Simulation summary

Compound  System  Functional  Remark  Result
oxygen interstitial in low-density a-InGaZnO<sub>4</sub> with a density of 4.75 g cm⁻³  mean across sites  DD-PBE0 + transition-state theory with r2SCAN prefactors  a learned potential made the glass; not checked against measurements; a lower hop is often missed  decimal logarithm of the per-second rate at which the extra oxide ion moves on over the lowest barrier, charge -2, at 100 °C 2.7; decimal logarithm of the per-second rate at which the extra oxide ion moves on over the lowest barrier, charge -2, at 250 °C 5.7; decimal logarithm of the per-second rate at which the extra oxide ion moves on over the lowest barrier, charge -2, at 400 °C 7.3
substitutional F on the O site in amorphous In-Zn-O (In:Zn = 1:3)  mean across sites  r2SCAN + transition-state theory  a learned potential made the glass; not checked against measurements; a lower hop is often missed; one hop doesn't show how mobile it is  log₁₀ of the minimum-barrier F site-to-site hop rate (per s), charge +1, at 100 °C -8.2; log₁₀ of the minimum-barrier F site-to-site hop rate (per s), charge +1, at 250 °C -2.1; log₁₀ of the minimum-barrier F site-to-site hop rate (per s), charge +1, at 400 °C 1.2